rhombohedral Pd6Al (R-3, rhombohedral) by GGA-PBEsol -> formation energy -0.39 eV/atom